| crystal | theory | average self-force constant of Na [N/m] | average self-force constant of Al [N/m] | average self-force constant of O [N/m] |
|---|---|---|---|---|
| α-sodium aluminum dioxide | r2SCAN meta-GGA | 93 | 321 | 245 |